Calculated properties

Task: estimate the GGA-PBEsol result for Ge6La2PdPt (P4mm).
Answer: logarithmic mean energy of the phonons that couple 12.8 meV and product of λ and the phonons' mean square energy 80 meV²

Q: What does r²SCAN give for BiO4Pb (Cmmm)?
A: The volume is 14.7 Å³ per atom.

Task: estimate the HSE result for wurtzite-derived N4WZn3.
Answer: computed least direct gap 4.08 eV

Q: What does r²SCAN give for NaLaSe2 (I41/amd)?
A: The volume is 28.5 Å³ per atom.

Task: estimate the r2SCAN+rVV10 result for CrTiO3 (R-3).
Answer: density 4.91 g/cm³ and cohesive energy 6.28 eV/atom

Q: What does r²SCAN give for Li4Mn2N6Sr3 (C2/m)?
A: The volume is 12.4 Å³ per atom.

Q: What does r2SCAN+rVV10 give for Ni8V (I4/mmm)?
A: The net moment is 0.31 μB per atom.

Task: estimate the GGA-PBE result for Al4Ni3Sc2Si6 (I4/mmm).
Answer: net moment 0.00 μB per atom